compound	space group	method	volume [Å³ per atom]
LaScNi2Ga2	P-3m1	r²SCAN+rVV10	18.1
Co4PtNi	Pmm2, orthorhombic	EAM (force field)	11.6